Calculated properties

crystal; space group; functional; result
C4H8Cl2NpO3; C2/c; r2SCAN+rVV10; "minimum hydrogen–carbon bond distance d_min 1.09 Å; minimum carbon–oxygen bond distance d_min 1.47 Å; minimum neptunium–oxygen bond distance d_min 1.75 Å; minimum neptunium–chlorine bond distance d_min 2.74 Å"
Na3Rb2H5; C2/m; DFT-r2SCAN; "minimum sodium–hydrogen bond distance d_min 2.28 Å; minimum rubidium–hydrogen bond distance d_min 2.89 Å"
Ag2MnAsS4; I-4; DFT-r2SCAN; "minimum arsenic–sulfur bond distance d_min 2.35 Å; minimum manganese–sulfur bond distance d_min 2.36 Å; minimum silver–sulfur bond distance d_min 2.54 Å"
silver(I) hexafluorophosphate; R-3; DFT-r2SCAN; "minimum phosphorus–fluorine bond distance d_min 1.62 Å; minimum silver–fluorine bond distance d_min 2.50 Å"
Cd2K2Te2Se; C2/m; r2SCAN+rVV10; "minimum cadmium–selenium bond distance d_min 2.59 Å; minimum cadmium–tellurium bond distance d_min 2.86 Å; minimum potassium–selenium bond distance d_min 3.21 Å"
K2Tl2MnO6; C2/m; DFT-r2SCAN; "minimum manganese–oxygen bond distance d_min 1.93 Å; minimum thallium–oxygen bond distance d_min 2.28 Å; minimum potassium–oxygen bond distance d_min 2.68 Å"
Al5Ba5Si; P-6m2; DFT-r2SCAN; "minimum Al–Al interatomic distance 2.69 Å; minimum barium–aluminum bond distance d_min 3.46 Å; minimum barium–silicon bond distance d_min 3.46 Å; minimum Ba–Ba interatomic distance 3.72 Å"
PbAgCe; P63mc; DFT-r2SCAN; "minimum silver–lead bond distance d_min 2.90 Å; minimum cerium–silver bond distance d_min 3.20 Å"